DFT results

1. As2 Au3 Cs1 K1 (P-3m1): r²SCAN+rVV10 mean atomic volume 31.9 Å³/atom
2. Bi1 K1 O2 (C2/c): DFT-r2SCAN effective mass of electrons 0.67 mₑ
3. MnReI6 (P-31m): r²SCAN+U+rVV10 formation enthalpy -0.32 eV per atom
4. Hg1 Sb1 Te3 Tl1 (R-3m): r²SCAN+rVV10 K_0 36 GPa